* Sr2MgZn (Fm-3m), (110) surface, 8.4 Å film: r²SCAN+D3(BJ)-ATM (remark: doubtful) average DOS within approximately ±0.2 eV of the Fermi level 1.038 states/eV per atom